DFT results

With PBEsol, we obtain for ScTi₂Cr₃ intermetallic in No. 123 (remark: not the ground state) a D(E) averaged from about 0.2 eV below to about 0.2 eV above E_F of 1.433 states/eV per atom, a DOS spin polarization near E_F of -28.71 % and a maximum atom-resolved spin moment of 1.910 μ_B.